Simulation summary

- wurtzite AlN in P63mc, Ga on Al's site next to a vacancy of Al, charge -2, spin 1/2, about Cs symmetry, nucleus: Al with 4 N at 1.88 to 1.90 Å, 4.6 Å from the atom with the most spin, mean of 2 alike: r2SCAN on HSE06 geometries (remark: the isotropic part lacks core polarization) a_iso(²⁷Al) 1.06 MHz, ²⁷Al anisotropic hyperfine constant b (A∥ = a + 2b) 1.12 MHz
- theta-Al2O3 in C2/m, #12, nitrogen–hydrogen defect pair (N_O–H_i), charge -1, spin 1/2, on the O site with 3 Al at a mean 1.83 Å, about Cs symmetry, nucleus: Al with 6 O at 1.78 to 2.03 Å, 4.69 Å from the atom with the most spin: PBEsol on HSE06 geometries (remark: this charge is never the stable one; the isotropic part lacks core polarization) a_iso(²⁷Al) 86.3 MHz, ²⁷Al anisotropic hyperfine constant b (A∥ = a + 2b) 1.93 MHz